Calculated properties

When the reaction O-WF3(OH)2* + H2O → O-WF2(OH)3* + HF (co-reactant's ligand exchange; following O-H* + WF6 → O-WF5* + HF and then O-WF5* + H2O → O-WF4(OH)* + HF and then O-WF4(OH)* + H2O → O-WF3(OH)2* + HF; the grafted W is bonded to one O of the surface) on α-cristobalite SiO2(101) with 4.9 single silanols per nm² (1.63 nm² cell) is calculated with HSE06-D3(BJ)//r2SCAN+rVV10, the slab LUMO energy relative to vacuum after the reaction step (any gaseous product removed) is -3.75 eV.